First-principles data

Task: estimate the r2SCAN result for tetragonal strontium magnesium palladium arsenide (Sr2MgPd4As3) (space group No. 115).
Answer: plasma frequency 3.70 eV, rms Fermi velocity 4.67 ×10⁵ m/s, resistivity times mean free path 17.8 ×10⁻¹⁶ Ω m², lowest plasma frequency 3.06 eV, highest plasma frequency 3.98 eV and resistivity times mean free path along best axis 15.0 ×10⁻¹⁶ Ω m²

Task: estimate the r2SCAN result for Ba2In6Ge3 (space group P-62m).
Answer: plasma frequency 3.41 eV, rms Fermi velocity 5.15 ×10⁵ m/s, resistivity times mean free path 24.7 ×10⁻¹⁶ Ω m², lowest plasma frequency 3.40 eV, highest plasma frequency 3.45 eV and resistivity times mean free path along best axis 23.4 ×10⁻¹⁶ Ω m²

Q: What does r²SCAN+rVV10 give for monoclinic SrSnBi4 intermetallic (space group No. 12)?
A: The plasma frequency is 2.82 eV, the rms Fermi velocity is 5.29 ×10⁵ m/s, the resistivity times mean free path is 35.2 ×10⁻¹⁶ Ω m², the lowest plasma frequency is 2.51 eV, the highest plasma frequency is 3.17 eV and the resistivity times mean free path along best axis is 30.0 ×10⁻¹⁶ Ω m².

Task: estimate the r²SCAN+rVV10 result for La3RuTe (space group Pnma).
Answer: plasma frequency 1.91 eV, rms Fermi velocity 2.30 ×10⁵ m/s, resistivity times mean free path 32.6 ×10⁻¹⁶ Ω m², lowest plasma frequency 1.49 eV, highest plasma frequency 2.48 eV and resistivity times mean free path along best axis 19.5 ×10⁻¹⁶ Ω m²

Q: What does r2SCAN give for tetragonal MoIr5Ga4 intermetallic (space group No. 123)?
A: The plasma frequency is 5.02 eV, the rms Fermi velocity is 6.39 ×10⁵ m/s, the resistivity times mean free path is 13.8 ×10⁻¹⁶ Ω m², the lowest plasma frequency is 4.84 eV, the highest plasma frequency is 5.11 eV and the resistivity times mean free path along best axis is 13.2 ×10⁻¹⁶ Ω m².

Q: What does r2SCAN give for orthorhombic Ti6NbNi5 intermetallic (space group No. 65)?
A: The plasma frequency is 2.91 eV, the rms Fermi velocity is 2.29 ×10⁵ m/s, the resistivity times mean free path is 14.3 ×10⁻¹⁶ Ω m², the lowest plasma frequency is 2.68 eV, the highest plasma frequency is 3.07 eV and the resistivity times mean free path along best axis is 13.0 ×10⁻¹⁶ Ω m².

Task: estimate the r2SCAN result for hexagonal LaPd6Al4 intermetallic (space group No. 187).
Answer: plasma frequency 4.05 eV, rms Fermi velocity 4.59 ×10⁵ m/s, resistivity times mean free path 15.0 ×10⁻¹⁶ Ω m², lowest plasma frequency 3.76 eV, highest plasma frequency 4.57 eV and resistivity times mean free path along best axis 11.5 ×10⁻¹⁶ Ω m²

Q: What does r2SCAN give for monoclinic Ca2Ni3Ga9 intermetallic (space group No. 15)?
A: The plasma frequency is 3.37 eV, the rms Fermi velocity is 6.31 ×10⁵ m/s, the resistivity times mean free path is 28.4 ×10⁻¹⁶ Ω m², the lowest plasma frequency is 2.76 eV, the highest plasma frequency is 3.66 eV and the resistivity times mean free path along best axis is 24.1 ×10⁻¹⁶ Ω m².